DFT results

According to r2SCAN, CaAg₅In (I4̄m2) has a DOS at EF of 0.41 per eV per atom.
At the r2SCAN level, Rh2IrAu (P4/mmm) shows a DOS at EF of 0.84 per eV per atom.
According to r2SCAN, HfAu₆Al (C2/m) has a DOS at EF of 0.22 per eV per atom.
At the r2SCAN level, RhIrPt₂ (P4mm) shows a DOS at EF of 1.17 per eV per atom.
At the r2SCAN level, Tl-1212 TlSr₂CaCu₂O₇ shows a DOS at EF of 0.15 per eV per atom.
According to r2SCAN, LaTa₄Ge₂ (Cmmm) has a DOS at EF of 0.59 per eV per atom.
According to r2SCAN, Mn₄CuGaC₂ (P6̄m2) has a DOS at EF of 0.23 per eV per atom.
At the r2SCAN level, MoCr₂Pt₉ (P4/mmm) shows a DOS at EF of 1.03 per eV per atom.